Simulation summary

hydrogen interstitial in a-InGaZnO4, 168-atom model no. 1, EF = E_CBM, chemical potential from ½H2; HSE06 (relaxed in HSE06) (remark: a learned potential made the glass; the activation energy is too high, to judge by measurements; the highest saddle's energy is only estimated); lowest formation energy plus long-range migration barrier (charge +1) 0.40 eV
H_i in a-In-Ga-O (In:Ga = 1:2), 180-atom model no. 4, EF = E_CBM, chemical potential from ½H2; HSE06 (relaxed in HSE06) (remark: a learned potential made the glass; the activation energy is too high, to judge by measurements); lowest formation energy plus long-range migration barrier (charge +1) 0.54 eV